[DFT-r2SCAN] stibiotantalite (TaSbO4): m*_DOS,e = 2.02 m₀, electron effective mass in the lightest direction = 0.88 m₀, heaviest principal electron mass = 3.44 m₀, interband spacing to the next-higher band at the electron band edge = 0.04 eV, hole DOS mass = 6.05 m₀, smallest principal effective mass of holes = 2.16 m₀